{"formula": "the reaction IrH(PF3)* → IrH* + PF3* on Al/Ir-terminated IrAl(110)", "xc": "rev-vdW-DF2", "remark": "this method puts whole depositions too far uphill", "surface reaction energy ΔE, each adsorbate in its own cell [eV]": 0.35}
{"formula": "dissociation of adsorbed CH₂ into adsorbed CH and H on Rh(111)", "xc": "r2SCAN+rVV10//rev-vdW-DF2", "remark": "not checked against measurements; the slab's lower magnetic state isn't used", "surface reaction energy ΔE, each adsorbate in its own cell [eV]": -0.65}
{"formula": "amorphous MoO₃ with 4.1 × 10¹⁴ OH/cm² (model of Mo native oxide)", "case": "reaction [C4H9S]* + MoCl5 → Cl* + [C4H9S]MoCl4 at a full inhibitor layer of butanethiol (bound by BuSH + OH* → C4H9S* + H2O; 4.1 per nm²), less one molecule per cell,, in-plane cell area 1.46 nm²", "xc": "optB88-vdW//r2SCAN+rVV10", "remark": "not checked against measurements; one patch of a glass that a learned potential made; other bonds change too", "ΔE_rxn (separated reactants → separated products) [eV]": 0.47}
{"formula": "clean (001) surface of C54-type TiSi₂", "case": "reaction MoCl5 → MoCl4* + Cl* at a full inhibitor layer of acetylacetone (enol) (bound by Hacac → C5H7O2* + H*; 2.6 per nm²), less one molecule per cell,, in-plane cell area 1.57 nm²", "xc": "rev-vdW-DF2//r2SCAN+rVV10", "remark": "not checked against measurements; other bonds change too; the inhibitors move aside, over an unknown barrier; the slab has a lower form", "energy of the adsorbed products relative to the separated reactants [eV]": -5.71}
{"formula": "H-covered Si(001)-2×1, calculated in a cell of four dimers", "case": "reaction H* + H* → H2(g) (recombinative desorption) at neighbouring atoms of two dimers in one row (Si-H and Si-H), in-plane supercell area 1.18 nm²", "xc": "RPBE//r2SCAN+rVV10", "remark": "not checked against measurements", "ΔE to the non-interacting products (reaction energy) [eV]": 2.09, "ΔE(ads. products), pre-desorption reaction energy [eV]": 2.11, "E_des of the gaseous product [eV]": -0.02}
{"formula": "CH₂C* → CH₂* + C* on Ir(211)", "xc": "RPBE//rev-vdW-DF2", "remark": "not checked against measurements", "surface reaction energy ΔE, each adsorbate in its own cell [eV]": 0.04}
{"formula": "decomposition of adsorbed CHNH to adsorbed CH and adsorbed NH on the Mo(111) surface", "xc": "rev-vdW-DF2", "remark": "not checked against measurements", "surface reaction energy ΔE, each adsorbate in its own cell [eV]": -0.89}
{"formula": "the reaction cyclo[CH(SiCl2)CHCHCHCH]* → (Cp)* + SiCl2* on Ni/Si-terminated NiSi(010) (axes b < a < c)", "xc": "rev-vdW-DF2", "remark": "not checked against measurements", "surface reaction energy ΔE, each adsorbate in its own cell [eV]": -0.15}
{"formula": "otherwise H-covered 4H-SiC(000-1) with bilayer steps", "case": "reaction Br* + H* → HBr(g) (recombinative desorption) at two neighbouring atoms of a step's edge (Si-Br and Si-H), 2.62 nm² cell", "xc": "RPBE//r2SCAN+rVV10", "remark": "not checked against measurements", "ΔE(ads. products), pre-desorption reaction energy [eV]": 3.42}
{"formula": "surface reaction AlH₃Cl(ads) + CoCl(ads) → AlH₂Cl(ads) + CoHCl(ads) on Al/Co-terminated CoAl(110)", "xc": "rev-vdW-DF2", "remark": "this method puts whole depositions too far uphill; the program warned about an electronic state", "surface reaction energy ΔE, each adsorbate in its own cell [eV]": -0.52}
{"formula": "amorphous-phase ZrO₂", "case": "reaction Zr-O + H2O → Zr-OH + H-O of one molecule with one Zr-O bond, single typical site: bond length 2.02 Å, Zr under attack with 7 O neighbors, departing O with 3 Zr neighbors and angles to the bond of 107° and 145°", "xc": "rev-vdW-DF2 on r2SCAN+rVV10 geometries", "remark": "the same calculation in r2SCAN+rVV10 missed its lab check on reaction energies; a learned potential made the glass; other bonds change too; the search is unsure in glasses with a metal; the attacked bond doesn't fully break", "reaction energy ΔE referenced to the isolated molecule and the bare glass, negative if favorable [eV]": 0.60}
{"formula": "the reaction Ni(tmeda)Cl2* + H* → Ni(tmeda)Cl* + HCl* on Al/Ni-terminated NiAl(110)", "case": "tmeda: tetramethylethylenediamine", "xc": "rev-vdW-DF2", "remark": "this method puts whole depositions too far uphill", "surface reaction energy ΔE, each adsorbate in its own cell [eV]": 0.15}
{"formula": "methylated amorphous SiO₂ with 2.8 Si-CH₃/nm² and 1.4 OH/nm² (model of SiOCH)", "case": "reaction C8H18O3P* + H2 → OctPO3H2 + H* at a full inhibitor layer of octylphosphonic acid (bound by OctPO3H2 + OH* → PC8H18O3* + H2O; 0.7 per nm²), in-plane cell area 1.45 nm²", "xc": "r2SCAN+rVV10", "remark": "this method missed its lab check on layers' densities and losses; one patch of a glass that a learned potential made; the slab may have a lower form", "energy of the adsorbed products relative to the separated reactants [eV]": 0.98, "ΔE_rxn (separated reactants → separated products) [eV]": 1.77, "product desorption energy [eV]": 0.79}
{"formula": "H-passivated Ge(110)", "case": "reaction H* + H* → H2(g) (recombinative desorption) at two bonded surface atoms (Ge-H and Ge-H), in-plane supercell area 1.36 nm²", "xc": "HSE06-D3(BJ)//r2SCAN+rVV10 with a CCSD(T) cluster correction", "remark": "not checked against measurements", "ΔE to the non-interacting products (reaction energy) [eV]": 1.45, "ΔE(ads. products), pre-desorption reaction energy [eV]": 1.39, "E_des of the gaseous product [eV]": 0.07}
{"formula": "clean Si(001)-2x1", "case": "reaction Ga (second layer) + Si (top layer) → Ga (top layer) + Si (second layer) (direct exchange between the top two layers; the two bonded atoms swap places directly, with no adatom or vacancy to help), in-plane supercell area 2.36 nm²", "xc": "RPBE//r2SCAN+rVV10", "remark": "not checked against measurements; a bare dimer is flat rather than buckled in some state", "net energy change on reaction, ΔE [eV]": -0.57, "reaction energy to the product at the most stable site found [eV]": -0.64}
{"formula": "amorphous Al2O3 with 7.2 OH per nm²", "case": "reaction [C3H7O]* + MoO2Cl2 → Cl* + [C3H7O]MoO2Cl at a full inhibitor layer of isopropanol (bound by iPrOH + OH* → C3H7O* + H2O; 3.6 per nm²), less one molecule per cell,, 1.11 nm² cell", "xc": "r2SCAN+rVV10", "remark": "not checked against measurements; one patch of a glass that a learned potential made; the slab has a lower form", "energy of the adsorbed products relative to the separated reactants [eV]": -0.84, "ΔE_rxn (separated reactants → separated products) [eV]": -0.14}
{"formula": "OH_ads → H_ads + O_ads on O-precovered Ru(0001), with 11.8 × 10^14 O atoms/cm² already on the surface", "case": "slab cell with a surface area of 1.02 nm²", "xc": "RPBE//rev-vdW-DF2", "remark": "not checked against measurements", "surface reaction energy ΔE, each adsorbate in its own cell [eV]": 0.55}
{"formula": "Al(CH₃)ClI* -> Al(CH₃)I* + Cl* on γ-TiAl(110) with Al termination", "xc": "RPBE//rev-vdW-DF2", "remark": "this method puts whole depositions too far uphill", "surface reaction energy ΔE, each adsorbate in its own cell [eV]": 0.12}
{"formula": "amorphous Si₃N₄, surface groups: 4.3 NH₂/nm² + 4.3 NH/nm²", "case": "reaction [C2H3O2]* + Ru(dmbd)(CO)3 → [C2H3O2]Ru(dmbd)(CO)2* + CO (Ru(dmbd)(CO)3 = tricarbonyl(2,3-dimethylbutadiene)ruthenium) at a full inhibitor layer of acetic acid (bound by AcOH + NH2* → C2H3O2* + NH3; 4.3 per nm²), in-plane cell area 1.16 nm²", "xc": "ωB97M-V//r2SCAN+rVV10", "remark": "not checked against measurements; a spectator ligand has slipped on or left its metal; its edge-sharing tetrahedra may be unusually reactive; one patch of a glass that a learned potential made; the slab has a lower form", "ΔE_rxn (separated reactants → separated products) [eV]": 1.06}
{"formula": "*Mo(NH₃)I → *MoI + *NH₃ on β-Mo₂N(001) (Mo/N-terminated)", "xc": "optB88-vdW//rev-vdW-DF2", "remark": "this method puts whole depositions too far uphill; the program warned about an electronic state", "surface reaction energy ΔE, each adsorbate in its own cell [eV]": 0.01}
{"formula": "(0001) LaF₃", "case": "ligand transfer F* + TiCl4 → Cl* + TiFCl3, which hands Cl to a top La atom (originally bonded to 9 F), 1.33 nm² slab cell", "xc": "r2SCAN+rVV10", "remark": "not checked against measurements; other bonds change too", "ΔE_rxn (separated reactants → separated products) [eV]": -0.37, "energy of the adsorbed products relative to the separated reactants, before desorption [eV]": -1.67, "desorption energy (E_des) of the gas-phase product [eV]": 1.30}
{"formula": "dissociation of adsorbed cyclo[CH(SiCl)CHCHCHCH] into adsorbed Cp and SiCl on Si-terminated IrSi(011) (lattice parameters b < a < c)", "xc": "optB88-vdW//rev-vdW-DF2", "remark": "not checked against measurements", "surface reaction energy ΔE, each adsorbate in its own cell [eV]": 0.29}
{"formula": "surface decomposition of AlHI* to AlI* + H* on the Al termination of Al₃Ti(110)", "xc": "rev-vdW-DF2", "remark": "this method puts whole depositions too far uphill", "surface reaction energy ΔE, each adsorbate in its own cell [eV]": 0.06}
{"formula": "CHNH* dissociation to CNH* + H* over ε-TaN(101̄1) with N termination", "xc": "r2SCAN+rVV10//rev-vdW-DF2", "remark": "not checked against measurements", "surface reaction energy ΔE, each adsorbate in its own cell [eV]": 0.26}